Calculated properties

According to r2SCAN+rVV10, polar orthorhombic (Pca21) ZrO2 with Y on 6.25% of the cation sites, Ce on 3.12% of the cation sites and compensating vacancies on 1.56% of the O sites (stress-free, one quasi-random Zr29Y2CeO63 cell, uniform polarization reversal with the polar and spacer layers swapping roles) has a mean travel of the anions relative to the cations of 0.501 Å and an effective charge of an anion over its travel of -1.96 e.